With DFT-LDA, we obtain for neutral V(Mg) in MgScB₄ (No. 47) (24-atom cell) a D(E) averaged from about 0.4 eV below to about 0.4 eV above EF of 0.208 states/eV per atom. Calculations on a (100) film of VO2 (about 11 Å thick) with HSE06+D3(BJ)-ATM yield a magnetic moment per atom of 0.33 μB per atom.